* Cu4TeSeS2 (P1): HSE12s density of states within about 0.4 eV of the Fermi energy 0.079 states/eV per atom
* TiNb$_3$C$_2$N$_2$ (I4/mmm, #139), neutral niobium monovacancy (VNb) (next to 4 C and 2 N), 32-atom supercell, referenced to the pure elements: PET-OMat-S (machine-learned potential) defect formation enthalpy ΔH$_f$ 3.14 eV
* Ge$_2$Si$_3$C$_2$ (Cm, #8), neutral germanium monovacancy (VGe) (site 3 of 4), 42-atom supercell, referenced to the pure elements: r²SCAN defect formation enthalpy ΔH$_f$ 4.13 eV
* Hf$_5$Cr$_3$Zn$_4$N$_4$ (Cm, #8): r²SCAN (remark: doubtful: the cells may differ in a second way, such as a distortion that only some of them made, so their differences needn't come from the stated change) cell volume per atom 14.0 A^3/atom
* Ba$_3$Sr$_3$ZrO$_8$ (C2/m, #12): PBEsol electron effective mass 0.63 m_0
* CsTlBr$_2$ (R$\bar{3}$m, #166), neutral cesium antisite on the thallium site (CsTl), 28-atom supercell, referenced to the pure elements: PBEsol defect formation enthalpy ΔH$_f$ -2.01 eV
* RhPd7 (Fm-3m), neutral B interstitial, 32-atom cell: PBEsol density of states within about 0.4 eV of the Fermi energy 1.546 states/eV per atom
* sodium hexatitanate (C2/m, #12), sodium-site lead (PbNa), 1 of 4 replaced: LDA (remark: doubtful: it includes the strain energy of another functional's geometry) ΔE$_{sub}$ 2.52 eV
* ScClI$_2$ (C2/m, #12): r2SCAN+D3(BJ) ΔE$_f$ -1.97 eV per atom
* Mo3WSi4Ge4 (Immm): r²SCAN ΔE$_f$ -0.21 eV per atom
* Ca$_2$PbI$_6$ (P$\bar{3}$1m, #162), neutral lead antisite on the calcium site (PbCa), 27-atom supercell, referenced to the pure elements: r2SCAN+rVV10 defect formation enthalpy ΔH$_f$ 3.34 eV
* MnPdO$_4$ (C2/m, #12), 2D form, 2L: mTASK (remark: not the ground state) valence band maximum below the vacuum level 7.78 eV
* MnGa2O4 (C2/m): PBEsol (remark: not the ground state; doubtful: the gap is so narrow that the bands may be inverted) directionally averaged hole effective mass (harmonic mean) 1.517 m_0
* In$_3$Ga$_5$Se$_6$S$_2$ (Pm, #6), gallium-site silicon (SiGa) (site 4 of 5), 1 of 10 replaced: PET-OMat-S+D3(BJ) (machine-learned potential) ΔE$_{sub}$ 1.23 eV
* CsCaMnCl$_6$ (C2, #5), neutral interstitial cesium ($\mathrm{Cs_{i}}$), periodic cell with 27 atoms: r²SCAN maximum host-atom displacement 0.532 Å
* Ti (Im-3m): r²SCAN calculated band gap 0.00 eV [experimental value: band gap 0 eV (β (bcc), metallic, no gap)]
* Co$_5$Pt$_4$Ni$_4$ (I4/m, #87): r²SCAN cell volume per atom 12.3 A^3/atom
* Mg$_4$CdTe$_5$ (R3m, #160): PBEsol bulk modulus K 37 GPa
* PbN₂S₂ (P2₁2₁2₁, orthorhombic), neutral S-on-Pb antisite defect (S_{Pb}), 40 atoms per supercell, pure elements as reference: r2SCAN+rVV10 defect formation enthalpy ΔH$_f$ 2.60 eV
* Ag$_3$AuSn (Cm, #8): PBEsol (remark: doubtful) energy of mixing ΔE$_{mix}$ (reference states: Ag$_4$Sn and Au$_4$Sn, both in space group I4/m) -28.05 meV atom⁻¹
* In4GaAl3Sb8 (R3m), Pb substituting for In (site 1 of 2), 1 in 8: r2SCAN+SOC (remark: doubtful: it includes the strain energy of another functional's geometry) ΔE$_{sub}$ 1.21 eV
* cobalt(II) oxide (P6$_3$mc, #186), (10$\bar{1}$0) face, 14.9 Å thick film: BEEF-vdW (remark: not the ground state) total magnetic moment per atom 0.94 μB per atom
* BaAu$_2$SnS$_4$ (I222, #23), (010) face, 11.5 Å thick film: PBEsol+D3(BJ) (remark: doubtful: it includes the strain energy of another functional's geometry) surface energy per unit area 0.38 J/m²
* TiMo$_3$Se$_8$ (Pmm2, #25): vdW-DF3-opt2 density of states within about 0.4 eV of the Fermi energy 0.377 states/eV per atom
* MgCo3Al2 (P4/mmm): LDA density of states within about 0.2 eV of the Fermi energy 0.552 states/eV per atom
* Pb$_4$SnSSe$_4$ (I4/m, #87), (110) face, 13.5 Å thick film: LDA E$_{vac}$ − E$_{CBM}$ 3.95 eV
* LaIr2Al2 (P4/nmm), (100) surface, 6.4 Å film: PET-OMat-S (machine-learned potential) surface energy per unit area 1.40 J/m²
* Pt$_8$PdAl$_2$ (C2/m, #12), (001) face, 17.8 Å thick film: PBEsol work function Φ 5.00 eV
* Ti$_3$Mo$_2$Pt (Cmmm, #65), (010) face, 13.2 Å thick film: r²SCAN nearest-neighbor distance averaged over all atoms 2.658 Å, film thickness (nucleus to nucleus) 11.11 Å, shortest interatomic distance 2.615 Å
* ZrTiTa$_2$N$_4$ (Pmm2, #25), zirconium-site niobium (NbZr), -1% biaxial strain in the (001) plane (indexed on the ordered cell), 1 in 4: TPSS (remark: doubtful: it includes the strain energy of another functional's geometry) ΔE$_{sub}$ 0.95 eV
* Mg$_3$IrZn$_8$ (P3m1, #156), magnesium-site silver (AgMg) (next to 4 Mg and 12 Zn), 1 of 9 replaced: r²SCAN density of states within about 0.4 eV of the Fermi energy 0.232 states/eV per atom
* AgCu$_2$PSe$_4$ (I$\bar{4}$2m, #121), (100) face, 11.4 Å thick film: N12-SX valence band maximum below the vacuum level 5.81 eV